Simulation summary

1. zinc-blende GaSb (F-43m), Sb on Ga's site, in its lowest form at each charge: HSE06 (remark: not checked against measurements) principal value of the isotropic elastic dipole tensor, P, for q = 0 (positive = expansive) 8.1 eV
2. clean Ta(110), C atom (bonded to 3 H and C; one of 2 alike) of intact adsorbed acetylacetone (enol), surface coverage 0.81 nm⁻²: PBEsol ΔSCF on r²SCAN+rVV10 geometries (remark: its lab check passed, but had no case like this) C 1s core-level binding energy (CLBE, Fermi-level reference, aligned to one measured peak) 284.99 eV
3. gas-phase formation of SiH3Cl and HCl from SiH2Cl2 and H2 by protonolysis: transition-state theory with Eckart tunneling on ωB97M-V//ωB97X-D3(BJ) (remark: this method missed its lab check on rates) log₁₀ of the second-order rate constant (cm³ molecule⁻¹ s⁻¹) in the infinite-pressure limit at 100 °C -42.6, log₁₀ of the second-order rate constant (cm³ molecule⁻¹ s⁻¹) in the infinite-pressure limit at 200 °C -36.1, log₁₀ of the second-order rate constant (cm³ molecule⁻¹ s⁻¹) in the infinite-pressure limit at 300 °C -31.8, log₁₀ of the second-order rate constant (cm³ molecule⁻¹ s⁻¹) in the infinite-pressure limit at 400 °C -28.8
4. reaction MoO2Cl2* + SiI3* → MoO2Cl* + SiClI3* on tetragonal MoSi2(110) with a mixed Mo/Si termination: harmonic transition-state theory on rev-vdW-DF2 (remark: this method missed its lab check on barriers) log10 of the forward rate coefficient in s⁻¹ per surface site at 200 °C, for unit coverages of the reactants 1.2, log10 of the forward rate coefficient in s⁻¹ per surface site at 300 °C, for unit coverages of the reactants 3.2, log10 of the forward rate coefficient in s⁻¹ per surface site at 400 °C, for unit coverages of the reactants 4.6, lg(k_rev/s⁻¹) at 300 °C, site-normalised, unit coverages 7.6
5. B-Nb2O5 (C2/c), potassium substitutional on niobium: r²SCAN with HSE06 band edges highest stable charge state 4 e, lowest stable defect charge state -4 e
6. HfZrO4 (Pc), oxygen-site vacancy paired with a zirconium-site vacancy, at an O site coordinated by 1 Hf and 2 Zr (mean distance 2.11 Å), magnetic moment 1 μB in charge state +1 and 0 μB in charge state 0, metastable configuration in charge state +1: HSE06 (remark: such values missed their lab check) lattice relaxation energy in charge state +1, starting from the relaxed structure of charge state 0 1.11 eV, Huang–Rhys factor S for relaxation in charge state +1 from the geometry of charge state 0 33, effective vibrational energy ħΩ of the charge +1 state along the +1/0 configuration coordinate 28 meV, lattice relaxation energy in charge state 0, starting from the relaxed structure of charge state +1 1.43 eV, Huang–Rhys factor S for relaxation in charge state 0 from the geometry of charge state +1 39, effective vibrational energy ħΩ of the charge 0 state along the +1/0 configuration coordinate 32 meV
7. HCOOH adsorbed on the Rh(211) surface precovered with 5.6 × 10^14 Cl atoms/cm², lateral cell area: 1.07 nm²: RPBE//rev-vdW-DF2 (remark: the same calculation in rev-vdW-DF2 missed its lab check on clean surfaces) adsorption energy ΔE_ads (exothermic negative) 0.19 eV, adsorption energy penalty vs. the clean surface (positive = weaker binding) 0.57 eV
8. 4H-SiC, sulfur substitutional on carbon paired with a silicon-site vacancy, 4H polytype, charge +1, spin 3/2, on the hexagonal site of Si and the quasi-cubic site of C, about Cs symmetry, nucleus: Si with 4 C at 1.85 to 1.89 Å, 1.85 Å from the atom with the most spin, mean of 2 alike: HSE06 (remark: a state with opposed spins is lower; the ground state is unsure) Voronoi spin population of the atom 0.012 electrons, site-projected net spin of s character (PAW sphere) -0.004 electrons, N_p↑ − N_p↓ in the atom's PAW sphere -0.008 electrons, atomic d spin population ρ_d (PAW sphere) 0.012 electrons
9. non-crystalline Sc2O3, one N2 molecule: transition-state theory on rev-vdW-DF2 on r²SCAN+rVV10 geometries (remark: not checked against measurements; a learned potential made the glass; for the intact gas, which may also react with the glass; uncertain by an order of magnitude or more; a real film may be far more permeable; in some cells a lower path may be missing, or the gas is partly an ion, which semilocal DFT favours, or one of the path's saddles is unconfirmed, so the barrier may be too low) lg P at 25 °C (permeability P in mol/(m·s·Pa), dilute permeant, median over 5 cells) -86.7, lg P at 200 °C (permeability P in mol/(m·s·Pa), dilute permeant, median over 5 cells) -60.5, lg P at 400 °C (permeability P in mol/(m·s·Pa), dilute permeant, median over 5 cells) -47.2
10. SiH4* → SiH3* + H* on Mo(110) precovered with 2.7 N(CH3)2/nm², lateral cell area: 1.12 nm²: RPBE//rev-vdW-DF2 (remark: not checked against measurements; an adsorbed state may be short-lived; it may split as it lands) ΔE of reaction with adsorbates at infinite separation -0.40 eV
11. α-cristobalite SiO2(101) with 4.9 Cl per nm², O atom (in O3; bonded to O, and to Si of the surface) of reacted O3 (turned into ClO3 (with Cl from the slab, on Si)), coverage 0.61 per nm²: r²SCAN+rVV10 (remark: other products may be lower) bond distance R(O–O) 1.53 Å, interatomic distance of the O-Si bond (adsorbate to substrate) 1.66 Å, Δz above the uppermost heavy atom of the adsorbate-free surface -0.8 Å
12. interstitial O near the interface of amorphous SiO2 on monolayer MoS2, 0.1 Å into the monolayer MoS2 from interface 1, bonded to 1 S at charge 0, bonded to 1 S at charge -2: HSE06+D3(BJ) (remark: one site in one model) net spin moment, q = -2 0.00 μB, distance from the O atom to its nearest bonded neighbor, S, in the -2 charge state 1.500 Å, q_IAO(O), charge state -2 -0.89 e
13. reaction HfH(NH2)(Cp)* → HfH(NH2)* + (Cp)* on Hf/N-terminated HfN(100): r²SCAN+rVV10//rev-vdW-DF2 (remark: the same calculation in rev-vdW-DF2 missed its lab check; a much lower path may exist; DFT didn't follow the whole path) reaction barrier measured from the adsorbed reactant 1.57 eV
14. surface step Al(CH3)3* → Al(CH3)2* + CH3* on NiAl(110), aluminum/nickel-terminated, precovered by 1.2 iPr-dad per nm², 1.64 nm² cell, iPr-dad: 1,4-diisopropyl-1,4-diazabutadiene: rev-vdW-DF2 Al–C distance in the transition state, breaking bond 2.93 Å, imaginary frequency of the transition state (magnitude, rigid slab) 78 cm^-1, transition-state net Bader charge of the adsorbate 0.06 e, ΔZPE‡ (forward) -0.02 eV
15. non-crystalline HfO2 carrying 6.7 OH per nm² of surface, C atom (in CHF2; bonded to H and 2 F, and to O of the surface) of reacted CF2 (turned into CHF2 (with H from the slab, on Hf and O)), surface coverage 0.84 nm⁻²: HSE06 ΔSCF on r²SCAN+rVV10 geometries (remark: its lab check passed, but had no case like this; one small patch, and a learned potential made the glass; other products may be lower) binding energy E_b of the carbon 1s level with respect to the vacuum level of the surface without adsorbates (calibrated to one measured line) 295.32 eV
16. clean hexagonal La2O3(0001), etch step F2(g) → F (on 2 La and 1 O) + F (on 3 La), with the surface's La-O formed (F2 breaking its F-F bond), 1.20 nm² slab model: HSE06-D3(BJ)//r²SCAN+rVV10 calculated band gap of the thin slab before the reaction step, including surface states 5.38 eV, position of the slab's highest filled level prior to reaction, with the vacuum level set to zero -6.45 eV, slab conduction band minimum (CBM) including surface states, relative to vacuum, before reaction -1.07 eV, calculated thin-slab band gap including surface states with the products adsorbed 3.32 eV
17. lone Ag adatom on biaxially stretched single-layer MoS2 (3% tensile strain): transition-state theory on HSE06//r²SCAN+rVV10 with r²SCAN+rVV10's prefactor (remark: the same calculation in r2SCAN+rVV10 missed its lab check on barriers) per-path rate constant for hopping in the lowest-barrier direction at 25 °C 4.6e+10 s⁻¹
18. cubic InP (F-43m), phosphorus-on-indium antisite paired with an indium-site vacancy, charge 0, spin 1/2, about Cs symmetry, nucleus: In with 4 P at 2.55 to 2.58 Å, 2.55 Å from the atom with the most spin, mean of 2 alike: HSE06 (remark: a lower, rearranged state exists; the isotropic part lacks core polarization) Fermi contact hyperfine parameter a of ¹¹⁵In -95.9 MHz, ¹¹⁵In anisotropic HF coupling A_aniso (A∥ = A_iso + 2A_aniso) 2.86 MHz
19. WSSe (S-W-Se upward) sliding atop WSSe (Se-W-S upward) from AbA BcB to AbA CaC stacking, with +4% biaxial strain applied, stacking notation starts at the bottom, capitals mark anions: LDA (remark: the same calculation in r2SCAN+rVV10 missed its lab check) shear domain wall width (Frenkel-Kontorova model) 3.31 nm
20. gaseous Co(SiHCl2)(tmeda)Cl, tmeda: tetramethylethylenediamine: ωB97M-V//ωB97X-D3(BJ) ground-state spin degeneracy 2S+1 4
21. a 3-atom Sb cluster on bare Si(100), with buckled dimers (p(2×2)), lowest heaped or upright form: r²SCAN+rVV10 shortest Sb-Sb bond length in the cluster 2.82 Å, nearest-neighbour distance to surface Si 2.67 Å, Hirshfeld net spin population N↑ − N↓ of the cluster 0.8 μB, adhesion energy relative to the free cluster frozen in its supported geometry (positive = bound) 5.53 eV
22. wurtzite GaN (P63mc), F on N's site next to S on N's site, net spin 1 μB at charge +2 and 0 μB at charge +1: DD-r²SCAN (remark: one charge is never the lowest (negative U); the pair isn't bound at some charges; from an extrapolated curve; such barriers missed their lab check, and real ones can be far lower) classical activation energy for electron capture at charge +2, from the CC diagram 0.19 eV
23. a-In-Ga-O (cation ratio In:Ga = 3:1), O atom (bonded to 4 In at 2.11 to 2.25 Å), defect-free, melt-quenched sample 7: r2SCAN (remark: such values missed their lab check; a learned potential made the glass) ¹⁷O quadrupole coupling C_Q (eQV_zz/h) 3.58 MHz, EFG asymmetry parameter η 0.65
24. amorphous InGaZnO4 of low density (4.75 g/cm³), O atom (neighbours Ga at 1.85 Å (which has 4 O), Zn at 1.91 Å (3 O), Ga at 1.92 Å (3 O); 3.11 Å from the defect) at an O vacancy with two H 3.0 Å away (charge +1; as H2; the missing O was bonded to 1 Ga and 2 Zn; the metals nearest to the vacant site are Ga at 1.8 Å, Zn at 2.6 Å, Zn at 2.8 Å, In at 3.1 Å and Ga at 3.7 Å): LAK on r²SCAN geometries (remark: a learned potential made the glass; the structure isn't a minimum in HSE06; this form is never the stable one in HSE06) spin-up minus spin-down s-electron count in the atomic PAW sphere 0.011 electrons, n_p↑ − n_p↓ within the atomic PAW sphere 0.070 electrons
25. baddeleyite (ZrO2), iron at an interstitial site, defect charge +3, spin moment 3 μ_B, concentration 1·10²⁰ cm⁻³, RTA solution at T = 300 K, neglecting scattering by free electrons and holes: r²SCAN + T-matrix and Boltzmann transport (remark: this method missed its lab check on dopants that give free carriers; the defect's scattering is probably a little low; leaves out scattering by the defect's spin or reorientation; the host's anharmonic force constants fit less well than usual) phonon frequency at 50% cumulative lattice thermal conductivity 2.7 THz, phonon mean free path (MFP) at which cumulative κ reaches 50% of the total 24 nm
26. near-interface O vacancy at SiO2 on fully relaxed Si0.25Ge0.75(001), 0.1 Å into the Si0.25Ge0.75 from interface 1, total charge 0, reaction: Si-Si + H2 → Si-H + H-Si: HSE06 + transition-state theory with a kT/h prefactor (remark: one path at one site in one model; may include a change elsewhere in the stack; not checked against measurements) common logarithm of the zero-point-corrected back-reaction rate in s⁻¹ at 125 °C -12.5, common logarithm of the zero-point-corrected back-reaction rate in s⁻¹ at 400 °C -1.9
27. otherwise clean Ge(001)-2×1, reaction SiH2Cl* → SiHCl* + H* (decomposition of an adsorbed fragment; the group's H moves to a surface Ge atom that is bonded to its site, and its Si atom bonds to a surface Ge atom that is bonded to its site) at neighbouring atoms of two dimers in one row (Ge-SiH2Cl and Ge-Cl), 2.56 nm² cell: transition-state theory on r²SCAN+rVV10 (remark: this method missed its lab check on barriers; a state with two lone dangling bonds may have a lower, spin-polarized form; the reference surface relaxed to a lower form) log10 of k in 1/s for the activated step at a temperature of 300 °C 6.7, log10 of k in 1/s for the activated step at a temperature of 400 °C 7.6, log10 of k in 1/s for the activated step at a temperature of 500 °C 8.3
28. β-Si3N4(0001) bearing 6.0 NH2 groups and 6.0 NH groups per nm², reaction Hf-N-H* + TaCl5 → Hf-N-TaCl4* + HCl (next cycle's ligand exchange; following N-H* + HfCl4 → N-HfCl3* + HCl and then N-HfCl3* + NH3 → N-HfCl2(NH2)* + HCl and then N-HfCl2(NH2)* + NH3 → N-HfCl(NH2)2* + HCl and then N-HfCl(NH2)2* + NH3 → N-Hf(NH2)3* + HCl; the grafted Hf is bonded to one N and two NH2 of the surface), lateral cell area of 1.50 nm²: r²SCAN+rVV10 (remark: this method missed its lab check on barriers; a higher saddle may lie on the way; other bonds change too; the path ends above the lowest product, and the step's own rise may be far lower) energetic span δE, max(E_j − E_i) with state j after state i, desorption included 1.80 eV
29. post-abstraction complex for VCl4 + CH3 → VCl3 + CH3Cl (gas phase), S = 1: ωB97X-D3(BJ) molar entropy at 298 K and 1 bar referenced to the isolated reactants -117.9 J/(mol K), Hirshfeld partial charge summed over the first reactant's atoms -0.19 e, integrated spin density on the atoms of reactant 1 1.99
30. bare amorphous Al2O3, surface Al atom (bonded to 3 O, and to Cl of the adsorbate; 0.3 Å below the adsorbate-free surface's top heavy atom) beside intact adsorbed SiH2Cl2, coverage 0.90 per nm²: PBEsol ΔSCF on r²SCAN+rVV10 geometries (remark: its lab check passed, but had no case like this; one small patch, and a learned potential made the glass; at best metastable, as a reacted form is lower) ΔE_B(Al 2p3/2) relative to the substrate line -0.27 eV
31. TiC(100)-supported Pd_3 cluster (bare support), lowest-lying isomer found, unreacted with the support: RPBE (remark: the same calculation in r2SCAN+rVV10 missed its lab check) energy gain per atom on clustering of isolated adatoms (positive if clustering is favourable) 0.22 eV, energy to remove one atom from the cluster as an isolated adatom 0.36 eV, E_bind per atom, free-atom reference (positive = stable) 2.77 eV
32. a-Ga-Zn-O (cation ratio Ga:Zn = 2:1), O atom (bonded to 1 Ga and 3 Zn at 1.86 to 2.11 Å), defect-free, melt-quenched sample 5: HSE06 on r²SCAN geometries (remark: such values missed their lab check; a learned potential made the glass) ¹⁷O quadrupole coupling C_Q (eQV_zz/h) -2.29 MHz